Mg2LuB6 (Cmmm); PET-OMat-S (machine-learned potential); cell volume per atom 10.2 Å^3/atom
YScInN3 (P3m1); PET-OMAD-S (machine-learned potential); wavenumber of the lowest-lying optical phonon at the Brillouin zone centre (negative if imaginary) 106.7 cm^-1
Ge2Ga2Te5 (P-3m1); DFT (LDA); near-Fermi-level density of states (DOS, window half-width ≈ 0.2 eV) 0.367 states/eV per atom
ThCr2Si2-type LaCo2P2; vdW-DF-C09; cell volume per atom 15.6 Å^3/atom
ScGe2SbS5, atomically thin sheet, in-plane strain: +0.5%, biaxial; SCAN (remark: doubtful); EA 5.69 eV
pyrite-type PdAs2; DFT-PBE; near-Fermi-level density of states (DOS, window half-width ≈ 0.4 eV) 0.287 states/eV per atom
Ta3TiSi4 (Pm-3m); DFT-PBE; cell volume per atom 17.0 Å^3/atom
Sr2TiRuO6 (P4/mmm), (001) biaxial strain, ε = -2.25%; DFT-PBEsol; calculated band gap 0.00 eV
MgSnO3 (R3c), at 5 GPa; PET-MAD-S 1.6 (machine-learned potential); cell volume per atom 10.8 Å^3/atom
BaPbTi2O6 (P4mm); MACE-MPA-0 (machine-learned potential); formation energy from the elements -2.85 eV per atom
Mn3Ag2Cu5 (P4/mmm); DFT (LDA); near-Fermi-level density of states (DOS, window half-width ≈ 0.2 eV) 0.667 states/eV per atom; spin polarization around the Fermi energy -58.03 %; max. atomic spin moment ms 3.182 Bohr magnetons
Sc2YAlO6 (P-6m2); r²SCAN0; calculated band gap 6.20 eV
Na2O (Pn-3m), constrained to the Ag2O lattice; HSEsol; calculated band gap 2.02 eV
VFeC (P3m1); DFT-PBEsol; cell volume per atom 9.8 Å^3/atom
TaReS4 (P-6m2); DFT (LDA) (remark: doubtful: it includes the strain energy of another functional's geometry); formation energy from the elements -0.87 eV per atom
MgZnO2 (Cm), Cm chemical order, 56% hetero-pairs; DFT-PBEsol; unit-cell edge length a 11.71 Å; unit cell dimension b 3.269 Å; unit cell dimension c 7.656 Å; mass per unit volume 4.261 g/cc; avg. NN distance rNN 1.969 Å; interaxial angle β in the conventional cell 104.0 °